Calculated properties

According to HSE06-D3(BJ)//r2SCAN+rVV10, the reaction GeH3C4H9(g) → GeH2C4H9* + H* (dissociative adsorption) at neighbouring atoms of two dimers in one row (bare Si and bare Si) on otherwise H-covered Si(001)-2×1 (2.36 nm² cell) (remark: r2SCAN+rVV10 missed its lab check on barriers; the saddle may be that of another motion) has an E_a (relative to the adsorbed state) of 0.16 eV, an E_TS − E(separated reactants) of -0.56 eV, a reverse activation barrier E_a(rev) of 2.40 eV and an overall energy barrier (largest rise from any state to a later one) of 0.16 eV.
At the RPBE//r2SCAN+rVV10 level, the etch step (*Ge)2(*GeH)Ge• + CH3Cl(g) → (*Ge)2(*GeH)GeCl + CH3(g) (the dangling bond taking Cl from CH3Cl) on dimerized Ge(100)-(2×1) with one terminal Ge-H bond per dimer atom (cell area 1.28 nm²) (remark: r2SCAN+rVV10 missed its lab check on barriers; semilocal DFT tends to lower or remove radicals' barriers) shows a forward barrier from the adsorbed state of 0.34 eV, an energy of the transition state with respect to the infinitely separated reactants of 0.53 eV, a reverse barrier height measured from the adsorbed product state of 0.28 eV and a ΔE_overall (maximum of later-state minus earlier-state energy, incl. desorption) of 0.53 eV.
According to HSE06-D3(BJ)//r2SCAN+rVV10 with a CCSD(T) cluster correction, the etch step (*O)3SiF + HCl(g) + H2O(g) → (*O)2SiClF + *OH + H2O(g) (HCl breaking the Si-O back bond, with H2O as the proton's relay) on α-cristobalite SiO2(101) slab terminated by 4.9 single Si–OH groups per nm² of surface (cell area 1.63 nm²) (remark: r2SCAN+rVV10 missed its lab check on barriers; a higher saddle may lie on the way; a proton is already shared or passed in the adsorbed state) has a forward barrier from the adsorbed state of 2.01 eV.
According to HSE06-D3(BJ)//r2SCAN+rVV10 with a CCSD(T) cluster correction, the etch step (*N)2(*NH)Si(CH3) + HF(g) → (*N)2(*NH)SiF + CH4(g) (HF replacing CH3) on β-Si3N4(0001) with 6.0 NH2 and 6.0 NH per nm² (1.50 nm² cell) (remark: r2SCAN+rVV10 missed its lab check on barriers; a higher saddle may lie on the way) has a forward barrier from the adsorbed state of 2.49 eV, an energy of the transition state with respect to the infinitely separated reactants of 1.78 eV and a reverse barrier height measured from the adsorbed product state of 3.69 eV.
According to ωB97M-V//r2SCAN+rVV10, the reaction Zn(C2H5)2(g) + H* → ZnC2H5* + C2H6(g) (exchange with a surface group; the molecule's C atom bonds to the surface group's H atom, and the rest of the molecule stays on the surface) at a surface N adatom on H-covered GaN(0001)-(2×2) surface with N adatoms (1.05 nm² supercell) (remark: not checked against measurements; a lower path may exist) has an E_a (relative to the adsorbed state) of 1.64 eV, an E_TS − E(separated reactants) of 0.91 eV, an activation energy of the reverse reaction starting from the adsorbed products of 2.15 eV and a ΔE‡_overall, largest rise from any state to a subsequent one, desorption step included of 1.64 eV.
At the rev-vdW-DF2//r2SCAN+rVV10 level, the etch step NF3(g) → 2 F (each on 1 Al) + NF (on 2 Al and 2 O), with the surface's Al-O formed, and Al-O parted (NF3 breaking its N-F bond) on amorphous Al2O3 (bare surface) (cell area 1.11 nm²) (remark: not checked against measurements; one patch of a glass that a learned potential made) shows a forward barrier from the adsorbed state of 0.05 eV, an energy of the transition state with respect to the infinitely separated reactants of -0.32 eV and a backward barrier of 3.64 eV.
According to RPBE//r2SCAN+rVV10, the reaction Ga(C2H5)3(g) → Ga(C2H5)2* + C2H5* (dissociative adsorption; Ga(C2H5)2 goes to the P atom and C2H5 to the In atom) at two bonded surface atoms (bare In and bare P) on clean InP(111)A-2×2 (1.80 nm² cell) (remark: r2SCAN+rVV10 missed its lab check on barriers) has an E_a (relative to the adsorbed state) of 0.18 eV, an E_TS − E(separated reactants) of 0.57 eV, a reverse activation barrier E_a(rev) of 0.65 eV and an overall energy barrier (largest rise from any state to a later one) of 0.57 eV.
According to r2SCAN+rVV10, the etch step (*C)Si(OH)3 + H2O(g) → *CH + Si(OH)4(g) (H2O breaking the last Si-C back bond; once the site has reacted with 2 H2O) on 4H-SiC(0001) with a single hydrogen atom chemisorbed on each first-layer Si atom (cell area 0.98 nm²) (remark: this method missed its lab check on barriers; on the hexagonally stacked one of this polytype's two terraces) has a forward barrier from the adsorbed state of 1.54 eV and an energy of the transition state with respect to the infinitely separated reactants of 0.96 eV.